Computed values

According to r²SCAN+D3(BJ)-ATM, the point defect Ti_V in gallium vanadate in Cmcm (1 out of 6) has a total magnetization of the cell of 1 Bohr magnetons and a maximum site-projected spin moment of 0.280 Bohr magnetons.
According to DFT (LDA), As substituting for S in SiSSe in P-1 (1 in 12) has a total magnetization of the cell of 1 Bohr magnetons and a maximum site-projected spin moment of 0.316 Bohr magnetons.
According to DFT-PBEsol, Cr substituting for Ge in Zr3GeO8 in I-42m (1 in 4) has a total magnetization of the cell of 2 Bohr magnetons and a maximum site-projected spin moment of 1.577 Bohr magnetons.
At the LMBJ level, the point defect Si_As in Sr2Cs2PAs in P4mm (25% Si doping) shows a total magnetization of the cell of 1 Bohr magnetons.
At the r²SCAN0 level, the point defect V_P^{×} (site 2 of 3) in ordered InP0.5As0.5 in Pmm2 (32-atom simulation cell) (remark: doubtful) shows a total magnetization of the cell of 0.500 Bohr magnetons and a maximum site-projected spin moment of 0.089 Bohr magnetons.
At the r²SCAN+rVV10 level, the point defect Ru_Y in rock-salt yttrium mononitride in Fm-3m (6.25% Ru doping) shows a total magnetization of the cell of 1 Bohr magnetons and a maximum site-projected spin moment of 0.613 Bohr magnetons.
According to r²SCAN+rVV10, Ag substituting for Pb in pyrite-type PbO2 in Pa-3 (1 in 8) has a total magnetization of the cell of 0.969 Bohr magnetons and a maximum site-projected spin moment of 0.332 Bohr magnetons.
According to r²SCAN+D3(BJ)-ATM, the point defect V_In^{×} (site 7 of 7) in AlIn7As5Sb3 in Pm (32-atom simulation cell) (remark: doubtful) has a total magnetization of the cell of 0.499 Bohr magnetons and a maximum site-projected spin moment of 0.059 Bohr magnetons.
At the mBJ level, the point defect V_Li^{×} in BiLi6KO6 in R-3m (28-atom simulation cell) shows a total magnetization of the cell of 1 Bohr magnetons and a maximum site-projected spin moment of 0.235 Bohr magnetons.
At the DFT-PBEsol level, the point defect Cl_S (site 1 of 3) in CaBaGeS4 in P21/m (1 out of 16) shows a total magnetization of the cell of 1 Bohr magnetons and a maximum site-projected spin moment of 0.197 Bohr magnetons.
At the DFT-r2SCAN level, Ta substituting for Sc in zircon-type ScVO4 in I41/amd (1 in 6) shows a total magnetization of the cell of 1.926 Bohr magnetons and a maximum site-projected spin moment of 0.609 Bohr magnetons.
At the r²SCAN+D3(BJ) level, the point defect Nb_Ag (5-fold site) in Ag6SiSO8 in I41/amd (1 out of 12) (remark: doubtful: the moment doesn't fit the electron count, so bands are partly filled on this k-mesh) shows a total magnetization of the cell of 1.859 Bohr magnetons and a maximum site-projected spin moment of 0.591 Bohr magnetons.